Simulation summary

At the r2SCAN+rVV10 level, SrMo2O4 (space group P4/mmm) shows a magnetization M of 0.00 Bohr magnetons per atom.
According to r2SCAN+U, BiNiO3 (space group P-1) has a magnetization M of 0.00 Bohr magnetons per atom.
According to r2SCAN meta-GGA, RbTlFeCrVO5(PO4) (space group C2/m) has a magnetization M of 0.00 Bohr magnetons per atom.
At the r2SCAN meta-GGA level, K4CaAl2H12 (space group R-3m) shows a magnetization M of 0.00 Bohr magnetons per atom.
According to r2SCAN meta-GGA, As5Ba3WY (space group P-62m, hexagonal) has a magnetization M of 0.00 Bohr magnetons per atom.
According to r2SCAN meta-GGA, AuInHfF6 (space group Cmme) has a magnetization M of 0.00 Bohr magnetons per atom.
At the r2SCAN meta-GGA level, GaMn6Nb6Si4Zn (space group C2/m, monoclinic) shows a magnetization M of 0.00 Bohr magnetons per atom.
At the r2SCAN+rVV10 level, O7RuTa2 (space group Pnna, orthorhombic) shows a magnetization M of 0.00 Bohr magnetons per atom.
At the r2SCAN+rVV10 level, BiAlRuTe5 (space group Cm) shows a magnetization M of 0.00 Bohr magnetons per atom.
At the HSE06 hybrid DFT level, NaAlGe3O8 (space group R-3m) shows a magnetization M of 0.00 Bohr magnetons per atom.
According to r2SCAN meta-GGA, N6Ti3W (space group Pm, monoclinic) has a magnetization M of 0.00 Bohr magnetons per atom.
At the r2SCAN+rVV10 level, Bi2Pt3S6 (space group P-3m1, trigonal) shows a magnetization M of 0.00 Bohr magnetons per atom.